{"compound": "monoclinic Hg5CdS6", "space_group": "C2", "system": "(100) surface", "method": "r2SCAN meta-GGA", "surface energy γ [J/m^2]": 0.23}
{"compound": "ZnRh2Se4", "space_group": "Fd-3m", "system": "temperature: 600, carriers: electrons, doping: 19", "method": "r2SCAN meta-GGA", "ε∞ used in AMSET": 14.4}
{"compound": "LiMnCuAl", "space_group": "F-43m", "method": "r2SCAN meta-GGA", "density [g/cm^3]": 4.77, "E_hull (compound itself excluded from the hull) [meV/atom]": -2, "atomization energy per atom [eV atom⁻¹]": 3.28, "total density of states (TDOS) at EF [per eV per atom]": 0.14}
{"compound": "orthorhombic BeSiSb2", "space_group": "Pmma", "method": "r2SCAN meta-GGA", "density [g/cm^3]": 4.77, "E_hull (compound itself excluded from the hull) [meV/atom]": 37, "atomization energy per atom [eV atom⁻¹]": 3.36}